Calculated properties

bare Cu(111), reaction Ru(dmbd)(CO)3 → Ru(dmbd)(CO)2* + CO* (Ru(dmbd)(CO)3 = tricarbonyl(2,3-dimethylbutadiene)ruthenium) at a full inhibitor layer of acetylacetone (enol) (bound by Hacac → C5H7O2* + ½ H2; 2.7 per nm²), 1.48 nm² cell by r2SCAN+rVV10 (remark: not checked against measurements; the inhibitors move aside, over an unknown barrier) → ΔETS (vs. separated reactants) 0.21 eV, transition-state energy relative to the adsorbed state 0.81 eV, energy of the adsorbed products relative to the separated reactants 0.11 eV
a 7-layer stack of H-MoTe2 in AbA BcB CaC AbA BcB CaC AbA stacking, sites lettered from the bottom, anions in capitals by HSE06 on r2SCAN+rVV10 geometries (remark: not checked against measurements) → share of the VBM partial charge density in layer 6 from the bottom 1 %, share of the VBM partial charge density in layer 7 from the bottom 99 %, conduction band minimum at 0.60 of the way along Γ–K relative to the top vacuum level -4.036 eV, fraction of the CBM probability density in layer 1 from the bottom 27 %, fraction of the CBM probability density in layer 2 from the bottom 40 %, fraction of the CBM probability density in layer 3 from the bottom 23 %
wurtzite aluminum nitride, As_Al, charge -1, spin 1/2, about Cs symmetry, nucleus: Al with 4 N at 1.83 to 1.91 Å, 3.42 Å from the atom with the most spin, mean of 2 alike by HSE06 hybrid DFT (remark: this charge is never the stable one; the isotropic part lacks core polarization) → isotropic hyperfine parameter a for ²⁷Al -8.88 MHz, b(²⁷Al) = (A∥ − A_iso)/2 0.45 MHz
gas-phase reaction CoCp2 → Co + [CH]1[CH][CH][CH]([CH]2[CH][CH][CH][CH]2)[CH]1 by rev-vdW-DF2//PBE0-D3(BJ) (remark: the same calculation in ωB97M-V missed its lab check on main-group barriers; the saddle lies below the separated products; a ground state's spin is unsure; a bond opens before this saddle, over an unknown barrier; the products need a change of spin) → enthalpy of activation at 298 K for a single step 253.4 kJ/mol
cubic aluminum arsenide (F-43m), coherent twin boundary with (111) as the twin plane, a rotation twin, under 3% compressive strain along the plane's normal, counting the work against that constant stress, repeated every 35 Å by r2SCAN meta-GGA (remark: not checked against measurements; a shift away from the gap comes only from the repetition) → theoretical band gap reduction -0.048 eV, valence band maximum relative to that of the perfect crystal -0.001 eV, ΔEc relative to the perfect crystal (positive = higher in energy) 0.047 eV
Ru(EtCp)(DMPD)–purge–H2O–purge sequence for thermal ALD of Ru on a Ru(0001) substrate, doses: 10 Pa for 2 s then 100 Pa for 10 s, with 5 s purges, dmpd: 2,4-dimethylpentadienyl by a mean-field microkinetic model on rev-vdW-DF2 (worse than guessing on published processes) (remark: this model missed its lab check; the model has no sink for the precursor's carbon, so any that stays limits growth; no sign that the precursor is stable; rests on which adsorbates are assumed to crowd each other; the precursor may go on decomposing, so the real window may end far lower; the film may be impure) → atomic layer deposition window, upper temperature (scanned 50–400 °C) 400 °C
β-Ga2O3 (C2/m), interstitial C, with the pure elements as reservoirs by HSE06 hybrid DFT (remark: a lower state may be missing; not checked against measurements) → defect formation energy E^f for a mid-gap Fermi level 2.58 eV, defect charge state q (EF at midgap) 4 e, ΔEf(q = +4) with the Fermi energy at the VBM -5.87 eV, ΔEf(q = +2) with the Fermi energy at the VBM -1.37 eV, ΔEf(q = 0) with the Fermi energy at the VBM 5.46 eV
reaction AlH2(EtCp)* → AlH2* + (EtCp)* on Al-terminated RuAl(100) by harmonic transition-state theory on optB88-vdW//rev-vdW-DF2 (remark: the same calculation in rev-vdW-DF2 missed its lab check on barriers) → log10(kf/s⁻¹) at 200 °C 5.2, log10(kf/s⁻¹) at 300 °C 6.5, log10(kf/s⁻¹) at 400 °C 7.4, log10 kb (s⁻¹ per site, unit coverages) at 300 °C 7.4, log10 of the probability of reaction per surface impingement from the gas at 300 °C 0.0
dissociation of adsorbed Si2Cl6 into 2 adsorbed SiCl3 on Si-terminated PtSi(011) (lattice parameters b < a < c) by optB88-vdW//rev-vdW-DF2 (remark: not checked against measurements) → ΔE_rxn (species adsorbed separately) -1.68 eV
gas-phase reaction Sn(tBu)(NMe2)3 + HF → Sn(tBu)F(NMe2)2 + HNMe2 by CCSD(T)//PBE0-D3(BJ) (remark: not checked against measurements) → enthalpy change of the reaction at 298 K -65.7 kJ/mol
bixbyite-phase In2O3(111) after hydroxylation, with 3.4 OH/nm² in bridging positions, C atom (in C9H24HfN3; bonded to 3 H and N; C-N 1.46 Å; one of 2 alike) of the adsorbed product of the step O-H* + Hf(NEtMe)4 → O-Hf(NEtMe)3* + HNEtMe, coverage 0.56 per nm² by r2SCAN ΔSCF on r2SCAN+rVV10 geometries (remark: not checked against measurements; the product may have lower forms) → C 1s CLS (reference: C bound to 3 H and 1 N in gas-phase TEMAHf) -0.99 eV, initial-state C 1s binding energy shift with respect to C bound to 3 H and N in gaseous TEMAH -0.18 eV, final-state contribution to the C 1s core-level shift relative to C bonded to 3 H and N in gas-phase Hf(NEtMe)4 -0.81 eV
S-site Br in free-standing 1T-HfS2 single layer by HSE06 hybrid DFT (remark: depends on the cell's size; not checked against measurements) → formation enthalpy of the neutral defect relative to solid Br and α-S 0.61 eV
C_Si in NiSi(010) (Ni/Si-terminated, site depth 5.0 Å), axes b < a < c by rev-vdW-DF2 (remark: this method missed its lab check on pure metals) → substitution energy E_subst with CH4 gas minus 2 H2 as the C source and solid Si as the Si sink 4.10 eV
a free-standing (0001) film of 3 cation layers cut from wurtzite (P63mc) ZnO, bare, faces named by its polarization as cut by r2SCAN+rVV10 (remark: not checked against measurements; the film left that phase as it relaxed, and what it became depends on the search) → average nearest-neighbour bond length in cation plane 1 starting from the polarisation's positive face 1.873 angstrom, average nearest-neighbour bond length in cation plane 2 starting from the polarisation's positive face 1.874 angstrom, average nearest-neighbour bond length in cation plane 3 starting from the polarisation's positive face 1.872 angstrom
layered hexagonal polymorph of GaN (kept unbuckled) containing 2.08% beryllium in its cation sublattice and 2.08% oxygen in its anion sublattice, stress-free, one quasi-random Ga47BeN47O cell by r2SCAN+rVV10 → effective coordination number of O 2.5, average bond distance of O to its bonded neighbors 1.825 angstrom
a Ga vacancy near the interface of Al2O3 on GaN(0001), 4.2 Å into the GaN from interface 2, the N face, (000-1), of GaN against Al2O3, at a site bonded to 4 N by HSE06 hybrid DFT (remark: one site in one model) → M_tot (spin) for charge state -2 1 μB, minimum N–N distance across the vacancy (q = -2) 3.49 angstrom, largest Hirshfeld-projected spin on any one atom, an N atom, charge state -2 0.74 μB
gas-phase dissociative ionization e⁻ + ZrCl(NMe2)2 → Zr(NMe2)2⁺ + Cl + 2 e⁻ by r2SCAN-D4//ωB97X-D3(BJ) (remark: not checked against measurements) → thermochemical threshold at 0 K 10.91 eV
hydrogen interstitial defect in amorphous In-Ga-Zn oxide of metal composition In:Ga:Zn = 2:2:1, charge -1, as a hydroxyl whose O is bonded to Zn at 2.07 Å, In at 2.22 Å, In at 2.32 Å, with the next O 2.12 Å from H by r2SCAN meta-GGA (remark: a learned potential made the glass; this method's wavenumbers just missed their lab check) → O-H stretching vibration wavenumber without anharmonic correction 3656 cm⁻¹, r(O–H) 0.969 angstrom, H Bader charge 0.58 e
cubic IrAl (Pm-3m), free-standing [110] NW (diameter 1.21 nm), 36 atoms per repeat, as Al18Ir18 by r2SCAN meta-GGA (remark: magnetic here, unlike the bulk, perhaps spuriously; functionals differ widely on its moments) → largest local magnetic moment on any atom 0.45 μB, lowest signed atom-resolved magnetic moment (positive along the largest moment) -0.01 μB, Σμ_i over all atoms in the 36-atom cell 3.16 μB
non-crystalline In-Ga oxide of metal composition In:Ga = 3:1, Ga atom (bonded to 5 O at 1.85 to 2.09 Å), defect-free, quenched sample 3 by LAK on r2SCAN geometries (remark: such values missed their lab check; a learned potential made the glass) → ⁷¹Ga NMR quadrupolar coupling parameter C_Q -27.9 MHz
OH-terminated amorphous HfO2 (6.7 OH nm⁻²), dimethylbis(methylcyclopentadienyl)hafnium adsorbed on a full inhibitor layer of aniline (bound by aniline + OH* → C6H6N* + H2O; 4.2 per nm²), 1.19 nm² cell by transition-state theory on rev-vdW-DF2//r2SCAN+rVV10 (remark: not checked against measurements; crowded by its periodic images; one patch of a glass that a learned potential made; with estimated vibrations) → common logarithm of k_des in s⁻¹ for the molecularly adsorbed species leaving intact at 150 °C 12.1
cubic nickel (Fm-3m), Ni-site Au impurity at the edge dislocation (b = 1/2⟨110⟩), Burgers vector 1/2⟨110⟩, line along ⟨112⟩, glide plane (111), one defect per 8.7 Å of line by RPBE (remark: the same calculation in r2SCAN missed its lab check) → defect–dislocation interaction energy, with attraction counted as positive 0.44 eV
CO on O-precovered Mo(110) (10.7 O/nm²), 1.12 nm² cell by r2SCAN+rVV10//rev-vdW-DF2 (remark: the same calculation in rev-vdW-DF2 missed its lab check on clean surfaces; the layer has a lower arrangement that the search missed) → adsorption energy ΔE_ads (exothermic negative) -1.77 eV, adsorption energy relative to that on the clean surface (positive = destabilized) 0.40 eV
Hf(OMe)4 adsorbed on amorphous SiO2 with 4.1 OH per nm², coverage 0.69 per nm², intact by r2SCAN+rVV10 (remark: this method missed its lab check; one small patch, and a learned potential made the glass; counts from the monomer, though the vapour can be largely dimers; the surface is metastable, as it has a lower form) → adsorbate binding energy Eb (more negative = stronger binding) -1.39 eV